Computed values

Within PBEsol, Mn₂PdIn [F4̄3m, No. 216] is found to have a D(E) averaged from about 0.2 eV below to about 0.2 eV above E_F of 0.657 states/eV per atom, a mean magnitude of the group velocity on the Fermi surface of 3.430 10⁵ m/s, a spin polarisation near the Fermi level of -1.73 % and a largest single-site spin moment (m_max) of 3.598 μB.

MnReB₈ [P2/m, No. 10] was studied in SCAN+rVV10, where its D(E) averaged from about 0.2 eV below to about 0.2 eV above E_F equals 0.203 states/eV per atom, its spin polarisation near the Fermi level equals -0.77 % and its largest single-site spin moment (m_max) equals 0.863 μB.